First-principles data

With ωB97X-D3(BJ), we obtain for an intermediate of the gas-phase ligand exchange AlF3 + SnCl4 → AlClF2 + SnCl3F (singlet, with both the old and the new bonds) a length of the Al–F bond that is cleaved in the reaction of 1.72 Å, an Al-F MBO (bond broken on reaction) of 0.79, a length of the Sn–Cl bond that is cleaved in the reaction of 2.43 Å, a Sn-Cl MBO (bond broken on reaction) of 0.67, a separation of the aluminum and chlorine atoms between which the reaction forms a bond of 2.29 Å and a Mayer bond order (MBO) of the Al–Cl bond created during the reaction of 0.62.
With ωB97X-D3(BJ), we obtain for the reactant complex (RC) for the ligand-exchange reaction Ga(CH3)F2 + Al(CH3)3 → Ga(CH3)2F + Al(CH3)2F in the gas phase (singlet) a separation of the aluminum and fluorine atoms between which the reaction forms a bond of 3.65 Å and a Mayer bond order (MBO) of the Al–F bond created during the reaction of 0.00.
With ωB97X-D3(BJ), we obtain for the reactant complex of the gas-phase ligand exchange PtHF5 + AlH3 → PtH2F4 + AlH2F (triplet) a separation of the aluminum and fluorine atoms between which the reaction forms a bond of 1.76 Å and a Mayer bond order (MBO) of the Al–F bond created during the reaction of 0.76.